With r2SCAN+rVV10, we obtain for anatase TiO2 with 5 Sn for Ti in 8 formula units (one quasi-random cell, stress-free, space group P2) (remark: not checked against measurements) an average Ti–ligand bond length of 1.962 Å, an effective number of nearest neighbors around Ti of 5.9, an average Sn–ligand bond length of 2.050 Å and an effective number of nearest neighbors around Sn of 6. Calculations on TiO2 in the anatase structure with Ti-site substitution of 6 Zr per 8 f.u. (space group P-1, single quasi-random configuration, relaxed stress-free cell) with r2SCAN+rVV10 (remark: not checked against measurements) yield an average Ti–ligand bond length of 1.974 Å, an effective number of nearest neighbors around Ti of 5.9, an average Zr–ligand bond length of 2.083 Å and an effective number of nearest neighbors around Zr of 5.9. Calculations on defective TiO2 (structure type α-PbO2) with 1 O missing and 2 Ti substituted by Er in 8 f.u. (relaxed to zero stress, lowest-energy configuration sampled, SG P1) with r2SCAN+rVV10 (remark: not checked against measurements; the α-PbO2-type cell is probably only metastable; the α-PbO2-type cell is partly reconstructed; the α-PbO2-type cell's phonons weren't tested) yield an average Ti–ligand bond length of 1.927 Å, an effective number of nearest neighbors around Ti of 5.2, an average Er–ligand bond length of 2.272 Å and an effective number of nearest neighbors around Er of 6.8. With r2SCAN+rVV10, we obtain for anatase TiO2:Al,Li (2 Al replacing Ti, 2 interstitial Li, 8-formula-unit cell) (lowest-energy arrangement identified, zero stress, space group P-4m2) (remark: not checked against measurements) an average Ti–ligand bond length of 1.948 Å, an effective number of nearest neighbors around Ti of 6, an average Al–ligand bond length of 1.905 Å, an effective number of nearest neighbors around Al of 6, an average Li–ligand bond length of 1.915 Å and an effective number of nearest neighbors around Li of 4. Calculations on a (100) superlattice of rutile TiO2 and HfO2 (2 and 2 cation planes in turn, stress-free, space group Pc) with r2SCAN+rVV10 (remark: not checked against measurements) yield an average Ti–ligand bond length of 1.939 Å, a minimum bond length around Ti of 1.853 Å, an effective number of nearest neighbors around Ti of 5.2, a greatest distance of any Ti atom from its ideal site of 0.21 Å, an average Hf–ligand bond length of 2.070 Å and a minimum bond length around Hf of 2.059 Å. With r2SCAN+rVV10, we obtain for TiO2 in the anatase structure with Ti-site substitution of 1 Zr per 8 f.u. ((001) film, -2% epitaxial strain, P1 structure) (remark: not checked against measurements) an average Ti–ligand bond length of 1.934 Å, a minimum bond length around Ti of 1.878 Å, an effective number of nearest neighbors around Ti of 5.8, a greatest distance of any Ti atom from its ideal site of 0.08 Å, an average Zr–ligand bond length of 2.049 Å and a minimum bond length around Zr of 2.018 Å. With r2SCAN+rVV10, we obtain for rutile-structured TiO2 with 2 lanthanum substituted for titanium and 1 missing oxygen atom per 8 formula units (lowest-energy configuration found, (110) film under 0% biaxial strain, space group P1) (remark: not checked against measurements; the rutile cell is partly reconstructed; for one orientation of the dopants) an average Ti–ligand bond length of 1.895 Å, a minimum bond length around Ti of 1.730 Å, an effective number of nearest neighbors around Ti of 4.8, a greatest distance of any Ti atom from its ideal site of 0.75 Å, an average La–ligand bond length of 2.414 Å and a minimum bond length around La of 2.313 Å. With r2SCAN+rVV10, we obtain for anatase TiO2 with 1 Gd for Ti and 1 interstitial H in 8 formula units (lowest arrangement found, stress-free, space group P1) (remark: not checked against measurements) an average Ti–ligand bond length of 1.940 Å, an effective number of nearest neighbors around Ti of 5.7, an average Gd–ligand bond length of 2.246 Å, an effective number of nearest neighbors around Gd of 5.8, an average H–ligand bond length of 0.974 Å and an effective number of nearest neighbors around H of 1. Calculations on anatase TiO2 with 1 Gd for Ti and 1 Ta for Ti in 8 formula units (lowest arrangement found, stress-free, space group P1) with r2SCAN+rVV10 (remark: not checked against measurements) yield an average Ti–ligand bond length of 1.938 Å, an effective number of nearest neighbors around Ti of 5.7, an average Gd–ligand bond length of 2.242 Å, an effective number of nearest neighbors around Gd of 5.8, an average Ta–ligand bond length of 1.972 Å and an effective number of nearest neighbors around Ta of 5.9. Calculations on cerium-alloyed rutile TiO2 containing 4 Ce in place of Ti per 8 formula units (one special quasirandom structure, stress-free, space group P1) with r2SCAN+rVV10 (remark: not checked against measurements; the rutile cell is partly reconstructed) yield an average Ti–ligand bond length of 1.904 Å, a minimum bond length around Ti of 1.735 Å, an effective number of nearest neighbors around Ti of 4.8, a greatest distance of any Ti atom from its ideal site of 0.50 Å, an average Ce–ligand bond length of 2.273 Å and a minimum bond length around Ce of 2.117 Å. Calculations on an anatase cell of 8 TiO2 units with 2 In and 2 Ta occupying Ti positions (lowest-energy arrangement identified, zero stress, space group P-1) with r2SCAN+rVV10 (remark: not checked against measurements) yield an average Ti–ligand bond length of 1.957 Å, an effective number of nearest neighbors around Ti of 5.8, an average In–ligand bond length of 2.118 Å, an effective number of nearest neighbors around In of 5.9, an average Ta–ligand bond length of 1.968 Å and an effective number of nearest neighbors around Ta of 5.7. With r2SCAN+rVV10, we obtain for La-substituted anatase TiO2 with 2 La on the Ti sublattice and 1 vacancy on the O sublattice per 16 f.u. (relaxed to zero stress, lowest-energy configuration sampled, SG P1) (remark: not checked against measurements; the anatase cell is partly reconstructed; functionals give different space groups) an average Ti–ligand bond length of 1.938 Å, a minimum bond length around Ti of 1.686 Å, an effective number of nearest neighbors around Ti of 5.6, a greatest distance of any Ti atom from its ideal site of 0.61 Å, an average La–ligand bond length of 2.368 Å and a minimum bond length around La of 2.255 Å. With r2SCAN+rVV10, we obtain for Lu/F co-substituted anatase TiO2 with 1 Lu on the Ti sublattice and 1 F on the O sublattice per 8 f.u. (lowest arrangement found, stress-free, space group Cmm2) (remark: not checked against measurements) an average Ti–ligand bond length of 1.937 Å, a minimum bond length around Ti of 1.859 Å, an effective number of nearest neighbors around Ti of 5.8, a greatest distance of any Ti atom from its ideal site of 0.26 Å, an average Lu–ligand bond length of 2.161 Å and a minimum bond length around Lu of 2.080 Å. With r2SCAN+rVV10, we obtain for TiO2 in the anatase structure with Ti-site substitution of 1 Sn per 8 f.u. ((001)-oriented film under 0% biaxial strain, space group P-42m) (remark: not checked against measurements) an average Ti–ligand bond length of 1.949 Å, a minimum bond length around Ti of 1.904 Å, an effective number of nearest neighbors around Ti of 5.9, a greatest distance of any Ti atom from its ideal site of 0.07 Å, an average Sn–ligand bond length of 2.032 Å and a minimum bond length around Sn of 2.014 Å. Calculations on a rutile-type TiO2–GeO2 superlattice with (110) interfaces (2 and 2 cation planes in turn, stress-free, space group Pmma) with r2SCAN+rVV10 (remark: not checked against measurements) yield an average Ti–ligand bond length of 1.936 Å, a minimum bond length around Ti of 1.915 Å, an effective number of nearest neighbors around Ti of 6, a greatest distance of any Ti atom from its ideal site of 0.04 Å, an average Ge–ligand bond length of 1.907 Å and a minimum bond length around Ge of 1.887 Å. Calculations on an anatase cell of 8 TiO2 units with 1 Y and 1 Ta occupying Ti positions (relaxed to zero stress, lowest-energy configuration sampled, SG P1) with r2SCAN+rVV10 (remark: not checked against measurements) yield an average Ti–ligand bond length of 1.939 Å, an effective number of nearest neighbors around Ti of 5.7, an average Y–ligand bond length of 2.214 Å, an effective number of nearest neighbors around Y of 5.8, an average Ta–ligand bond length of 1.972 Å and an effective number of nearest neighbors around Ta of 5.9.